crystal; theory; work of separation [J/m2]; shortest film–substrate distance [angstrom]; interface dipole barrier [eV]
I41/a HfGeO4(001) on R-3m Bi2Se3(0001); r2SCAN+rVV10; 0.32; 3.07; 0.17
I-42d MgGeAs2(100) on Pmc21 AlInN2(100) [wurtzite (11-20)]; r2SCAN+rVV10; 1.61; 1.93; 1.46